Calculated properties

The Sb_Mg defect (site 2 of 2) in Mg2ZnSn5O8 (space group Pmm2) (1/4 substitution) was studied in r2SCAN+rVV10, where its lattice constant a equals 5.388 Å, its b-axis lattice constant equals 5.392 Å, its lattice parameter c equals 9.276 Å, its ⟨d⟩ from the doped site to its 4 NNs equals 2.072 Å and its atomic volume change ΔΩ/Ω0 equals 2.479 %.
Zn4AuP7 (space group P1) (two widely spaced dopants) was studied in r2SCAN, where its lattice constant a equals 7.240 Å, its b-axis lattice constant equals 7.897 Å, its lattice parameter c equals 8.861 Å and its closest separation of the Au atom pair equals 4.058 Å.